Relaxed structures from a DFT study of these cases:
- an O vacancy with added 2 F near the interface of amorphous HfO2 on amorphous Al2O3
- an O vacancy near the interface of amorphous HfO2 on amorphous Al2O3

They can include metastable forms and reference structures, such as a clean host or a free molecule. Learned potentials proposed many of the starting structures, and made any amorphous part.

A periodic cell (Al52F2Hf40O157), relaxed in r2SCAN:
251
Lattice="11 0 0 0 11 0 0 0 23.3476" pbc="T T T"
Al 3.338 7.159 0.007
O 0.775 4.516 0.152
Hf 0.075 6.555 0.249
Hf 1.211 9.497 0.328
O 2.439 0.168 0.529
Hf 4.711 2.316 0.452
O 9.687 3.088 0.508
O 3.786 5.449 0.521
O 7.129 7.255 0.644
Hf 8.181 1.857 0.803
Hf 4.529 9.993 0.949
O 10.064 8.229 1.146
Hf 8.08 8.943 1.064
O 1.768 7.607 1.164
O 4.442 7.828 1.319
O 8.606 10.993 1.463
O 7.501 4.971 1.576
O 1.001 1.935 1.68
Hf 5.381 5.834 1.846
O 6.329 9.828 1.778
O 4.416 1.172 2.02
O 5.085 3.773 1.97
O 10.214 5.65 2.021
Hf 0.085 3.768 2.149
O 0.906 9.843 2.351
O 7.073 1.773 2.631
O 3.465 9.942 2.638
Hf 2.361 0.722 2.753
O 1.662 4.405 3.034
Hf 2.907 8.008 3.052
Hf 10.679 8.314 3.139
O 8.45 9.032 3.151
Hf 8.442 5.262 3.318
O 3.922 6.295 3.326
Hf 7.396 10.888 3.34
O 9.548 3.476 3.522
O 6.608 6.464 3.484
Hf 5.279 2.638 3.674
O 1.201 7.16 3.686
O 3.466 1.839 4.138
O 9.414 6.958 4.179
O 7.096 3.987 4.342
O 1.252 0.86 4.437
O 8.945 0.558 4.496
O 4.495 4.236 4.615
Hf 2.586 5.188 4.591
Hf 7.448 7.945 4.716
O 6.353 9.77 4.707
O 3.186 8.557 4.941
Hf 8.375 2.516 5.048
O 10.771 9.154 4.958
O 6.426 1.601 5.192
Hf 10.756 0.103 5.468
O 1.895 3.534 5.564
Hf 5.685 5.574 5.631
O 7.717 6.083 5.768
O 5.731 7.608 5.838
O 1.29 6.066 6.036
Hf 4.615 9.305 6.003
O 4.161 0.288 6.072
Hf 2.6 1.636 6.094
O 10.022 5.083 6.121
Hf 10.479 7.191 6.089
O 10.269 2.089 6.172
O 8.576 8.621 6.199
O 3.782 5.894 6.452
O 1.388 0.02 6.831
O 8.097 3.177 6.916
O 4.302 2.832 7.008
Hf 0.623 4.148 6.995
Hf 5.622 1.261 7.206
O 0.873 8.221 7.306
O 9.871 10.646 7.39
O 7.695 0.843 7.548
O 6.232 4.996 7.502
Hf 8.379 5.118 7.46
Hf 7.888 9.853 7.549
Hf 2.513 6.979 7.636
O 5.851 10.133 7.661
O 1.553 2.434 7.82
O 3.662 8.719 7.813
O 9.553 6.931 7.855
Hf 9.418 1.79 8.071
O 10.073 3.811 8.428
O 1.47 5.356 8.395
Hf 0.595 9.94 8.362
O 3.818 0.801 8.631
Hf 4.819 4.035 8.612
O 5.958 2.407 8.977
O 4.109 5.906 9.303
O 8.364 9.284 9.335
O 10.969 0.824 9.371
Hf 4.226 9.945 9.401
O 8.348 5.471 9.499
Hf 2.166 1.641 9.592
O 3.112 3.506 9.653
O 2.076 10.35 9.73
O 2.21 7.327 9.902
Hf 9.36 7.349 9.864
O 10.948 8.661 9.909
O 8.873 2.193 9.994
O 5.73 8.479 9.974
Hf 2.2 5.25 10.277
Hf 9.599 4.086 10.433
O 5.8 10.979 10.373
O 0.726 3.903 10.577
Hf 5.532 1.909 10.926
O 5.367 3.973 10.933
Hf 4.485 7.182 10.863
Hf 7.186 9.646 11.014
O 10.281 6.074 11.149
O 3.651 1.458 11.232
O 3.589 8.989 11.227
Hf 10.158 0.918 11.308
O 8.167 7.853 11.373
Hf 1.463 8.904 11.351
O 1.226 1.523 11.581
F 7.848 4.244 11.682
O 8.223 0.27 11.764
O 3.168 6.011 11.986
O 10.121 2.804 12.131
O 6.057 6.508 12.088
O 10.945 10.148 12.051
Al 6.253 4.771 12.17
Al 0.846 3.286 12.254
Al 2.673 1.215 12.73
O 6.433 1.999 12.748
O 0.974 7.508 12.827
Al 10.537 6.332 12.916
O 6.728 9.174 12.949
Al 7.39 7.47 12.96
O 0.851 4.949 13.111
O 2.079 10.418 13.183
F 9.441 4.879 13.315
Al 8.06 1.146 13.386
O 2.216 2.917 13.368
Al 2.465 6.589 13.546
O 4.169 0.629 13.646
O 9.829 0.701 13.66
O 8.971 7.13 13.771
O 6.604 4.502 13.902
Al 0.312 10.612 13.852
O 3.422 8.113 13.982
Al 5.581 1.442 14.229
Al 8.269 4.222 14.349
Al 3.512 9.971 14.255
O 8.535 2.554 14.45
O 4.373 5.704 14.451
O 6.942 0.342 14.57
Al 1.557 4.116 14.693
O 6.606 7.427 14.737
Al 6.735 9.556 14.709
O 0.889 1.162 14.852
Al 10.26 2.032 14.928
Al 4.76 7.394 14.96
O 1.959 5.866 15.134
Al 5.342 4.5 15.192
O 10.823 9.606 15.223
O 10.84 3.762 15.331
O 5.045 9.479 15.281
O 5.253 2.69 15.47
Al 8.349 7.301 15.605
O 8.197 9.171 15.655
O 8.458 5.165 15.812
O 3.043 10.808 15.781
Al 2.189 1.342 16.034
O 2.423 3.195 15.991
O 10.06 7.014 16.213
O 9.742 1.169 16.378
Al 9.3 10.383 16.398
Al 10.325 5.169 16.468
Al 0.078 8.426 16.518
O 4.237 7.221 16.655
Al 2.374 6.275 16.847
O 5.841 4.877 16.897
Al 4.329 10.255 16.968
O 1.639 7.912 17.187
Al 5.586 2.323 17.25
O 7.3 2.899 17.41
Al 7.625 4.869 17.397
O 0.812 5.455 17.375
O 7.428 6.997 17.384
O 5.378 0.624 17.487
O 8.024 0.025 17.612
Al 8.578 1.691 17.573
O 2.522 1.541 17.741
Al 5.66 7.518 17.692
O 10.342 9.646 17.653
Al 2.551 3.378 17.79
O 5.535 9.232 17.882
O 9.619 4.451 17.978
O 3.216 5.137 17.97
O 2.984 10.058 18.203
O 4.452 3.119 18.439
Al 4.921 4.943 18.492
Al 6.745 10.333 18.582
Al 2.133 8.658 18.704
O 1.178 3.502 18.962
Al 0.205 5.014 19.041
O 5.372 6.576 19.132
Al 2.709 0.497 19.245
O 9.198 2.068 19.153
O 7.637 5.163 19.161
Al 10.7 10.358 19.238
Al 8.011 7.044 19.254
O 7.566 8.911 19.415
O 0.873 0.615 19.537
O 9.714 7.002 19.534
Al 8.832 3.857 19.598
O 0.721 9.006 19.71
O 3.089 7.903 19.94
O 1.115 6.258 19.977
O 6.702 0.435 20.087
Al 1.007 2.27 20.208
O 2.763 1.971 20.302
O 5.345 4.452 20.284
Al 3.979 3.203 20.403
O 9.46 10.773 20.395
Al 8.275 1.275 20.514
Al 0.022 7.578 20.476
O 3.808 10.639 20.528
O 10.28 4.252 20.561
O 7.832 3.032 20.839
Al 2.705 6.301 20.773
Al 5.773 6.122 20.957
O 7.279 7.062 20.996
O 2.978 4.523 21.124
Al 7.26 8.803 21.149
Al 4.009 8.884 21.137
Al 5.297 0.326 21.265
O 5.082 2.259 21.432
Al 6.399 3.508 21.639
O 5.674 9.405 21.578
O 4.356 6.969 21.707
O 0.493 2.413 21.914
Al 9.558 10.65 22.144
O 0.111 8.11 22.189
O 8.492 1.035 22.304
Al 10.4 3.881 22.352
O 6.446 5.125 22.379
O 1.965 6.353 22.426
O 8.399 9.33 22.421
O 9.47 5.561 22.727
O 3.136 8.969 22.77
Al 2.524 4.569 22.901
O 0.095 10.968 22.899
O 5.188 0.427 23.046
O 2.841 2.808 23.24
Al 1.365 1.555 23.287
O 6.639 2.758 23.304
Al 7.803 5.748 23.326

A periodic cell (Al52F2Hf40O157), relaxed in r2SCAN:
251
Lattice="11 0 0 0 11 0 0 0 23.3476" pbc="T T T"
Al 7.779 5.752 0.003
Al 3.3 7.172 0.017
O 0.758 4.528 0.159
Hf 0.046 6.563 0.247
Hf 1.185 9.505 0.343
O 2.422 0.173 0.543
Hf 4.7 2.337 0.453
O 9.679 3.092 0.528
O 3.756 5.464 0.524
O 7.105 7.263 0.661
Hf 8.173 1.858 0.83
Hf 4.509 10.004 0.955
Hf 8.059 8.957 1.098
O 1.742 7.606 1.169
O 10.042 8.233 1.154
O 4.417 7.84 1.318
O 8.588 10.989 1.484
O 7.49 4.972 1.594
O 0.992 1.941 1.691
Hf 5.361 5.842 1.841
O 6.302 9.841 1.802
O 4.398 1.188 2.019
O 5.071 3.783 1.967
O 10.202 5.66 2.031
Hf 0.073 3.775 2.152
O 0.89 9.831 2.367
O 7.057 1.77 2.629
O 3.451 9.944 2.649
Hf 2.349 0.722 2.761
O 1.656 4.4 3.031
Hf 2.89 8.005 3.054
Hf 10.666 8.289 3.142
O 8.42 9.024 3.174
Hf 8.419 5.246 3.342
O 3.904 6.29 3.316
Hf 7.354 10.889 3.382
O 9.534 3.465 3.524
O 6.583 6.446 3.498
Hf 5.271 2.629 3.66
O 1.19 7.146 3.693
O 3.47 1.813 4.149
O 9.396 6.942 4.185
O 7.072 3.952 4.348
O 1.243 0.839 4.441
O 8.952 0.537 4.479
O 4.479 4.219 4.608
Hf 2.58 5.175 4.591
Hf 7.432 7.921 4.726
O 6.333 9.731 4.738
O 3.173 8.525 4.947
Hf 8.373 2.485 5.035
O 10.749 9.121 4.966
O 6.431 1.523 5.127
Hf 10.752 0.069 5.467
O 1.896 3.501 5.548
Hf 5.673 5.538 5.636
O 7.713 6.035 5.758
O 5.734 7.566 5.865
O 1.262 6.025 6.03
Hf 4.598 9.24 6.031
O 4.146 0.22 6.069
Hf 2.611 1.607 6.092
O 10.002 5.036 6.109
Hf 10.462 7.149 6.086
O 10.267 2.057 6.169
O 8.558 8.569 6.225
O 3.765 5.882 6.431
O 1.389 10.981 6.822
O 8.07 3.126 6.906
O 4.32 2.763 6.999
Hf 0.607 4.081 6.97
Hf 5.619 1.189 7.157
O 0.856 8.179 7.299
O 9.868 10.586 7.401
O 7.696 0.761 7.462
O 6.228 4.966 7.506
Hf 8.372 5.07 7.458
Hf 2.476 6.92 7.638
Hf 7.886 9.779 7.59
O 5.846 10.061 7.702
O 1.57 2.387 7.809
O 3.656 8.645 7.841
O 9.55 6.875 7.862
Hf 9.388 1.729 8.051
O 10.054 3.751 8.403
O 1.491 5.253 8.362
Hf 0.617 9.903 8.35
O 3.83 0.712 8.654
Hf 4.874 3.982 8.66
O 5.973 2.26 8.91
O 4.096 5.866 9.313
O 10.966 0.779 9.351
O 8.352 9.188 9.386
Hf 4.258 9.854 9.421
O 8.341 5.424 9.512
Hf 2.199 1.616 9.583
O 3.136 3.48 9.645
O 2.088 10.28 9.746
O 8.799 2.132 9.943
O 2.065 7.245 9.851
Hf 9.367 7.285 9.868
O 10.911 8.659 9.911
O 5.802 8.384 10.036
Hf 2.159 5.208 10.267
Hf 9.572 3.995 10.398
O 0.738 3.787 10.542
O 5.822 10.871 10.46
O 5.605 3.926 10.705
Hf 5.599 1.835 10.85
Hf 4.6 7.033 10.887
O 10.44 5.986 11.012
Hf 7.234 9.553 11.101
O 3.692 1.491 11.199
O 3.595 8.831 11.185
Hf 10.197 0.79 11.276
Hf 1.479 8.796 11.29
O 8.31 7.77 11.526
O 1.25 1.446 11.553
O 8.262 0.215 11.782
F 7.987 4.309 11.858
O 10.068 2.708 12.036
O 3.164 5.967 11.989
O 6.084 6.308 12.096
O 0.009 10.091 12.108
Al 0.801 3.151 12.213
Al 6.18 4.471 12.298
O 6.582 2.167 12.634
Al 2.743 1.227 12.701
Al 10.737 6.21 12.753
O 1.077 7.416 12.813
Al 7.415 7.186 12.998
O 6.776 9.018 13.006
O 0.625 4.733 13.103
F 4.709 3.751 13.207
Al 8.179 1.364 13.296
O 2.138 10.54 13.277
O 2.123 2.837 13.389
O 4.32 0.657 13.549
O 9.063 6.131 13.512
Al 2.765 6.637 13.628
O 9.887 0.779 13.655
Al 0.363 10.681 13.89
O 6.746 4.649 14.015
O 3.534 8.247 14.006
Al 5.643 1.633 14.111
O 8.692 2.83 14.293
Al 8.452 4.568 14.282
Al 3.618 10.074 14.253
O 7.027 0.509 14.45
O 4.394 5.939 14.486
Al 6.834 9.747 14.63
Al 1.504 4.108 14.673
O 6.791 7.295 14.781
O 0.846 1.186 15.007
Al 10.257 2.123 14.96
Al 5.289 4.521 15.017
Al 4.899 7.57 15.038
O 1.961 5.856 15.057
O 10.804 9.647 15.21
O 5.202 9.513 15.308
O 10.817 3.853 15.391
O 5.271 2.713 15.477
O 8.2 9.238 15.64
O 3.191 10.931 15.767
O 2.43 3.245 15.981
O 8.473 5.21 15.964
Al 8.181 7.403 15.971
Al 2.227 1.398 16.05
O 9.956 7.122 16.23
O 9.611 1.24 16.336
Al 9.305 10.448 16.392
Al 10.278 5.227 16.54
Al 0.057 8.486 16.509
O 4.24 7.355 16.691
Al 2.347 6.315 16.794
O 5.787 4.89 16.858
Al 4.346 10.347 17.036
O 1.626 7.965 17.143
Al 5.538 2.372 17.231
O 7.263 2.888 17.433
Al 7.515 4.71 17.367
O 0.794 5.555 17.365
O 7.303 7.208 17.513
O 5.395 0.689 17.556
Al 8.529 1.686 17.616
O 10.352 9.724 17.646
O 8.018 0.013 17.651
O 2.546 1.592 17.753
Al 2.573 3.427 17.779
Al 5.552 7.63 17.833
O 3.202 5.197 17.914
O 5.461 9.33 18.037
O 9.731 4.424 18.062
O 2.929 10.116 18.183
O 4.422 3.175 18.445
Al 4.893 4.987 18.462
Al 2.111 8.692 18.685
Al 6.749 10.375 18.668
O 1.24 3.552 18.974
Al 0.24 5.028 19.04
O 7.65 5.18 19.075
O 9.168 2.088 19.174
O 5.299 6.586 19.188
Al 2.693 0.541 19.257
Al 7.969 7.068 19.292
Al 10.694 10.409 19.251
O 0.86 0.675 19.536
O 7.544 8.954 19.5
Al 8.87 3.899 19.612
O 9.669 7.056 19.561
O 0.702 9.039 19.7
O 3.07 7.948 19.931
O 1.1 6.305 19.967
O 6.702 0.489 20.14
Al 1.014 2.325 20.226
O 2.764 1.997 20.331
O 5.373 4.458 20.285
Al 3.983 3.233 20.406
O 9.46 10.807 20.417
Al 10.998 7.616 20.476
O 3.8 10.666 20.526
Al 8.28 1.317 20.559
O 10.325 4.259 20.588
Al 2.684 6.342 20.775
O 7.873 3.099 20.887
Al 5.717 6.121 20.999
O 7.231 7.046 21.012
O 2.984 4.562 21.116
Al 3.977 8.918 21.147
Al 7.222 8.792 21.214
Al 5.28 0.356 21.284
O 5.077 2.286 21.447
O 5.64 9.419 21.619
Al 6.403 3.526 21.659
O 4.312 6.995 21.72
O 0.486 2.419 21.932
O 0.089 8.132 22.193
Al 9.54 10.651 22.163
O 8.484 1.043 22.332
Al 10.386 3.881 22.372
O 6.392 5.136 22.43
O 1.932 6.365 22.423
O 8.38 9.334 22.449
O 9.44 5.563 22.736
O 3.098 8.985 22.775
Al 2.505 4.585 22.897
O 0.075 10.977 22.918
O 5.165 0.446 23.059
O 2.827 2.824 23.239
Al 1.356 1.563 23.299
O 6.638 2.76 23.315

A periodic cell (Al52F2Hf40O157), relaxed in r2SCAN:
251
Lattice="11 0 0 0 11 0 0 0 23.3476" pbc="T T T"
O 0.757 4.518 0.158
Hf 0.042 6.554 0.202
Hf 1.178 9.486 0.371
Hf 4.707 2.35 0.456
O 9.683 3.077 0.548
O 3.748 5.456 0.507
O 2.42 0.159 0.564
O 7.118 7.236 0.669
Hf 8.176 1.842 0.818
Hf 4.526 9.985 0.928
O 10.091 8.259 1.141
Hf 8.074 8.932 1.097
O 1.736 7.561 1.155
O 4.415 7.838 1.286
O 8.597 10.975 1.49
O 7.511 4.961 1.594
O 1.007 1.937 1.704
Hf 5.367 5.854 1.833
O 6.319 9.823 1.787
O 4.41 1.225 2.032
O 5.095 3.8 1.962
O 10.229 5.702 2.04
Hf 0.09 3.781 2.15
O 0.968 9.751 2.413
O 7.079 1.765 2.641
O 3.511 9.965 2.643
Hf 2.391 0.734 2.772
O 1.68 4.383 3.03
Hf 2.913 8.04 3.049
Hf 10.708 8.18 3.139
O 8.446 8.994 3.17
Hf 8.431 5.251 3.341
O 3.928 6.319 3.296
Hf 7.394 10.877 3.362
O 9.563 3.49 3.545
O 6.607 6.452 3.513
Hf 5.295 2.649 3.667
O 1.269 7.086 3.717
O 3.491 1.844 4.163
O 9.434 6.927 4.225
O 7.1 3.967 4.357
O 8.973 0.527 4.48
O 1.284 0.835 4.459
O 4.511 4.26 4.585
Hf 2.596 5.212 4.565
Hf 7.473 7.928 4.746
O 6.376 9.745 4.742
O 3.228 8.569 4.939
Hf 8.399 2.486 5.048
O 10.801 9.08 4.958
O 6.457 1.573 5.172
Hf 10.78 0.043 5.457
O 1.933 3.539 5.561
Hf 5.724 5.552 5.633
O 7.758 6.04 5.779
O 5.768 7.588 5.879
Hf 4.643 9.289 6.041
O 4.199 0.278 6.074
Hf 2.634 1.625 6.104
O 1.329 6.055 6.078
O 10.272 2.029 6.16
O 10.062 5.101 6.187
Hf 10.496 7.192 6.159
O 8.595 8.583 6.25
O 3.811 5.908 6.407
O 1.409 10.998 6.836
O 8.114 3.168 6.915
O 4.394 2.878 7.01
Hf 0.692 4.165 7.004
Hf 5.659 1.281 7.199
O 0.913 8.175 7.366
O 9.899 10.587 7.391
O 7.732 0.799 7.528
O 6.287 5.054 7.545
Hf 8.41 5.1 7.504
Hf 7.913 9.803 7.615
Hf 2.597 6.917 7.652
O 5.873 10.135 7.698
O 1.601 2.44 7.807
O 9.554 6.92 7.944
O 3.691 8.694 7.879
Hf 9.448 1.728 8.05
O 10.128 3.75 8.38
Hf 0.651 9.917 8.372
O 1.482 5.362 8.47
O 3.836 0.839 8.571
Hf 4.916 4.069 8.664
O 6.02 2.394 8.979
O 4.04 5.936 9.181
O 10.967 0.777 9.358
O 8.424 9.223 9.401
Hf 4.311 10.051 9.411
Hf 2.18 1.666 9.596
O 8.447 5.393 9.618
O 3.221 3.506 9.702
O 2.122 10.358 9.718
O 8.886 2.177 9.976
Hf 9.466 7.311 9.96
O 5.804 8.499 9.961
O 0.034 8.62 9.961
O 2.282 7.261 10.163
Hf 9.747 3.994 10.342
O 5.894 0.039 10.403
O 0.86 3.592 10.429
Hf 2.192 5.159 10.361
Hf 4.454 7.253 10.718
Hf 5.564 2.042 10.935
O 5.557 4.105 10.865
O 10.583 5.936 11.082
Hf 7.232 9.662 11.064
O 3.68 1.395 11.167
O 3.663 9.078 11.207
Hf 10.197 0.831 11.309
Hf 1.566 8.914 11.394
O 8.349 7.868 11.542
O 1.263 1.35 11.562
O 8.331 0.202 11.805
O 3.513 5.726 11.995
O 10.155 2.839 12.052
O 5.827 6.582 12.066
O 0 10.085 12.129
Al 0.931 3.05 12.182
Al 5.276 4.894 12.536
O 6.656 2.018 12.593
F 8.156 5.619 12.582
Al 2.793 1.077 12.691
O 1.222 4.711 12.803
Al 0.079 6.06 12.806
Al 7.248 7.266 12.817
O 1.31 7.364 12.8
O 6.73 9.102 12.954
F 4.554 3.267 13.101
O 2.169 10.382 13.25
Al 8.175 1.359 13.351
O 2.123 2.592 13.446
O 4.344 0.574 13.57
O 9.934 0.824 13.609
Al 2.844 6.517 13.553
O 6.574 4.449 13.891
O 3.641 8.104 13.919
Al 0.361 10.645 13.907
Al 5.613 1.704 14.055
Al 8.359 4.604 14.108
O 9.989 5.689 14.099
Al 3.696 9.961 14.249
O 8.715 2.865 14.254
O 4.533 5.719 14.335
O 7.017 0.551 14.513
Al 1.708 3.948 14.639
O 6.866 7.197 14.639
Al 6.817 9.805 14.59
Al 10.301 2.103 14.932
Al 4.992 7.474 14.939
O 2.096 5.738 15.003
O 0.852 1.036 15.064
Al 5.463 4.467 15.246
O 10.752 9.585 15.168
O 0.041 3.692 15.275
O 5.233 9.4 15.254
O 5.306 2.671 15.542
O 8.141 9.233 15.611
O 8.393 5.204 15.85
O 3.209 10.81 15.766
Al 8.151 7.402 15.949
Al 2.256 1.295 16.048
O 2.583 3.124 15.965
Al 10.317 5.336 15.973
O 9.571 1.213 16.277
O 9.89 7.186 16.264
Al 9.264 10.423 16.376
Al 0.042 8.484 16.506
O 4.303 7.203 16.563
Al 2.33 6.249 16.742
O 5.898 4.875 16.939
O 0.701 5.528 17.134
O 1.634 7.921 17.11
Al 4.283 10.321 17.113
Al 5.577 2.297 17.282
Al 7.73 4.655 17.409
O 7.28 2.84 17.482
O 7.279 7.209 17.485
O 5.397 0.616 17.618
Al 8.563 1.659 17.615
O 10.362 9.747 17.617
O 8.013 10.988 17.661
O 2.562 1.515 17.754
Al 2.604 3.348 17.759
Al 5.532 7.568 17.779
O 3.197 5.145 17.874
O 9.594 4.363 17.961
O 5.397 9.262 18.028
O 2.865 10.088 18.227
O 4.433 3.134 18.447
Al 4.916 4.947 18.472
Al 6.698 10.352 18.638
Al 2.058 8.646 18.678
O 1.178 3.537 18.831
Al 0.16 5.018 18.788
O 7.636 5.169 19.129
O 9.195 2.025 19.187
O 5.268 6.567 19.17
Al 10.664 10.403 19.243
Al 2.617 0.532 19.299
Al 7.927 7.047 19.281
O 0.798 0.692 19.55
O 9.631 7.009 19.513
O 7.492 8.933 19.485
Al 8.864 3.851 19.617
O 0.65 9.008 19.676
O 1.062 6.254 19.829
O 3.023 7.923 19.929
O 6.677 0.45 20.146
Al 0.905 2.401 20.188
O 2.683 2.037 20.3
O 5.341 4.444 20.291
Al 3.949 3.214 20.405
Al 10.961 7.558 20.421
O 9.423 10.744 20.418
O 3.753 10.67 20.548
Al 8.264 1.267 20.55
O 10.365 4.127 20.551
Al 2.623 6.303 20.717
O 7.841 3.049 20.86
Al 5.695 6.113 20.991
O 7.203 7.048 21.02
O 2.945 4.545 21.094
Al 3.939 8.898 21.14
Al 7.187 8.794 21.203
Al 5.253 0.343 21.286
O 5.045 2.271 21.441
Al 6.385 3.508 21.636
O 5.599 9.411 21.632
O 4.29 6.987 21.705
O 0.486 2.386 21.955
O 0.035 8.071 22.141
Al 9.535 10.613 22.158
O 8.499 1.025 22.329
Al 10.391 3.839 22.37
O 6.382 5.117 22.42
O 1.905 6.349 22.377
O 8.345 9.321 22.453
O 9.435 5.511 22.711
O 3.062 8.97 22.768
Al 2.498 4.573 22.881
O 0.064 10.929 22.929
O 5.166 0.452 23.064
O 2.832 2.818 23.237
Al 1.371 1.554 23.305
O 6.644 2.747 23.298
Al 7.778 5.722 23.335
Al 3.284 7.155 23.336
